| Crystal | Symmetry | Method | Incompressibility [GPa] |
|---|---|---|---|
| RuNi₂Cu | R3m | PET-OMat-S (machine-learned potential) | 202 |
| Fe₂S₃N | Pm | r²SCAN | 163 |
| Ca₃PdGa₃Ge₂ | P6̄2m | PBEsol | 67 |
| Sr₄Rh₂Au₂CN | I4/mmm | PET-OMat-S (machine-learned potential) | 64 |
| W₂P₃ | C2/m | PBEsol | 160 |
| CaPd₃Au₂ | R3̄m | PBEsol | 133 |
| Mg6STe5 | C2/m | PBEsol | 53 |
| TiWSi₄ | C2/m | PET-OMat-S (machine-learned potential) | 130 |